Within ωB97X-D3(BJ), gaseous SnF4(NHMe2)⁺ (doublet, in loosely held pieces, cation of: (dimethylamine)tetrafluorotin) is found to have a shortest Sn–F interatomic distance of 1.867 Å and an internuclear separation R(Sn–N) of 4.695 Å.
gaseous SnF3(OH)⁻ (doublet, anion of: trifluoro(hydroxo)tin) was studied in ωB97X-D3(BJ), where its shortest central atom–ligand distance d(Sn–F) equals 1.961 Å, its maximum centre-to-ligand Sn–F distance equals 2.045 Å, its internuclear separation R(Sn–O) equals 1.990 Å, its smallest F–Sn–F bond angle equals 95 deg, its widest angle at tin between two Sn–F bonds equals 166 deg and its min ∠F-Sn-O equals 90 deg.